Calculated properties

tetragonal Al₄CuIr(100) slab in I422, 9.0 Å thick / PET-MAD-S 1.6 (machine-learned potential) / surface energy per unit area: 1.8 J/m2
orthorhombic RuMg₃C₄(100) slab in Immm, 5.1 Å thick / PET-OMat-S (machine-learned potential) / surface energy per unit area: 1.1 J/m2
B20 AlPt in P213, (001) surface, 4.9 Å film / MEAM (force field) (remark: doubtful) / surface energy per unit area: 1.2 J/m2
rutile SnO₂(100) slab in P4₂/mnm, 12.0 Å thick / rigid-ion Morse (force field) / surface energy per unit area: 2.2 J/m2
Cu3Au-type Ni₃Mn(111) slab, 8.1 Å thick / MEAM (force field) / surface energy per unit area: 1.6 J/m2
trigonal NbTi₂CN₂(101̄0) slab in P3̄m1, 7.9 Å thick / optB88-vdW (remark: doubtful: it includes the strain energy of another functional's geometry) / surface energy per unit area: 2.9 J/m2
rhombohedral Zn₂Cd₃S₃Se₂(112̄0) slab in R3m, 8.1 Å thick / PET-OMAD-S (machine-learned potential) / surface energy per unit area: 0.4 J/m2
tetragonal MnNbBaAs₂(100) slab in I4̄m2, 6.0 Å thick / PET-OMat-S (machine-learned potential) / surface energy per unit area: 1.0 J/m2
monoclinic CoHgPd₂O₄(100) slab in C2/m, 17.7 Å thick / GGA-PBE (remark: doubtful: it includes the strain energy of another functional's geometry) / surface energy per unit area: 1.6 J/m2
monoclinic ordered In₀.₅Sc₀.₅N(010) slab in Cm, 5.3 Å thick / GGA-PBEsol / surface energy per unit area: 1.6 J/m2
monoclinic AlScYN₃(100) slab in C2/m, 9.6 Å thick / GGA-PBE / surface energy per unit area: 2.0 J/m2
HfZrSe4 in R-3m, (11-20) surface, 9.9 Å film / GGA-PBEsol / surface energy per unit area: 0.0 J/m2
orthorhombic ordered Mg₀.₈Zn₀.₂O(010) slab in Immm, 4.2 Å thick / GGA-PBEsol / surface energy per unit area: 1.0 J/m2
α-Ti(112̄0) slab in P6₃/mmc, 7.3 Å thick / MEAM (force field) / surface energy per unit area: 2.4 J/m2 [expt.: Ti (P63/mmc): mean surface energy 1.7 J/m²]
monoclinic PdTiSi₂(010) slab in P2₁/m, 7.1 Å thick / WC (remark: doubtful: it includes the strain energy of another functional's geometry) / surface energy per unit area: 1.6 J/m2
hexagonal GeSb2Te4 in R-3m, (10-11) surface, 3.7 Å film / GGA-PBE / surface energy per unit area: 0.3 J/m2
NiAs-type NiTe in P63/mmc, (10-10) surface, 10.3 Å film / CHGNet 0.3.0 (machine-learned potential) / surface energy per unit area: 0.3 J/m2
cubic NiSi₂(111) slab in Fm3̄m, 15.6 Å thick / GGA-PBE (remark: doubtful: it includes the strain energy of another functional's geometry) / surface energy per unit area: 1.0 J/m2
MgSc2V2Cd in Cmmm, (100) surface, 3.8 Å film / PET-OMat-S (machine-learned potential) / surface energy per unit area: 1.1 J/m2
thortveitite-type Y₂Si₂O₇(110) slab, 5.4 Å thick / DFT-LDA (remark: doubtful: it includes the strain energy of another functional's geometry) / surface energy per unit area: 1.5 J/m2
trigonal VTaC(112̄0) slab in P3m1, 4.5 Å thick / MACE-MPA-0 (machine-learned potential) / surface energy per unit area: 3.1 J/m2
tetragonal Hf₃C₂N(001) slab in I4/mmm, 20.6 Å thick / GGA-PBEsol / surface energy per unit area: 2.0 J/m2
rhombohedral ordered CdSe₀.₂Te₀.₈(112̄0) slab in R3m, 6.9 Å thick / GGA-PBE / surface energy per unit area: 0.2 J/m2
RbHg2 in Imma, (100) surface, 5.3 Å film / GGA-PBEsol / surface energy per unit area: 0.3 J/m2